1. Si4GeC3 (space group P-43m): DFT (LDA) ΔH_mix relative to SiGe (F-43m) and SiC (F-43m) 397.6 meV/atom
2. Si2GeC (space group P-4m2): DFT (LDA) (remark: doubtful: the cell and its end members may not have kept one structure) ΔH_mix relative to SiGe (F-43m) and SiC (F-43m) 413.9 meV/atom
3. Si4Ge3C (space group P-43m): DFT-r2SCAN (remark: doubtful: it includes the strain energy of another functional's geometry) ΔH_mix relative to SiGe (F-43m) and SiC (F-43m) 285.0 meV/atom